[TASK] H interstitial near the interfaces of HfO2 on SiO2 on Si(001), 2.8 Å deep in a-SiO2 beyond interface no. 3 (second interface of SiO2 with HfO2), attached to 1 O at charge state +1, to 1 Si at charge state -1 (remark: one site in one model; shallow levels aren't counted; includes a wider rearrangement of the stack; its rebonding leaves an atom further out short of a bond): stable charge with the Fermi level at the VBM of Si = 1 e, stable charge with the Fermi level at the CBM of Si = -1 e
[TASK] substitutional N_Si near the interface of SiO2 with an Si(001) substrate, 8.9 Å into the Si from interface 1, at a site bonded to 4 Si (remark: one site in one model; shallow levels aren't counted): stable charge with the Fermi level at the VBM of Si = 1 e, stable charge with the Fermi level at the CBM of Si = -1 e
[TASK] P on Si's site near the interface of HfO2 on Si(001), 0.4 Å into the Si from interface 1, the upper (001) face of Si against HfO2 (remark: one site in one model; shallow levels aren't counted; includes a wider rearrangement of the stack): stable charge with the Fermi level at the VBM of Si = 1 e, stable charge with the Fermi level at the CBM of Si = -1 e
[HISS] interstitial H near the interface of Si2N2O on Si(001), 0.8 Å into the amorphous Si2N2O from interface 1, bonded to 1 Si at charge +1, bonded to 1 Si at charge -1 (remark: one site in one model; shallow levels aren't counted; includes a wider rearrangement of the stack): stable charge with the Fermi level at the VBM of Si = 1 e, stable charge with the Fermi level at the CBM of Si = -1 e
[HSE06] substitutional Pt_Si near the interface of Si3N4 with an Si(001) substrate, 3.9 Å on the silicon side of interface no. 1 (remark: one site in one model; shallow levels aren't counted): stable charge with the Fermi level at the VBM of Si = 1 e, stable charge with the Fermi level at the CBM of Si = -1 e
[HISS] Cl interstitial near the Si(001) interface with Si4O5N2, 0.1 Å into the Si from interface 2, bonded to 1 Si at charge +1, bonded to 1 Si at charge -1 (remark: one site in one model; shallow levels aren't counted; includes a wider rearrangement of the stack; the defect moves or rebonds away from this site): stable charge with the Fermi level at the VBM of Si = 1 e, stable charge with the Fermi level at the CBM of Si = -1 e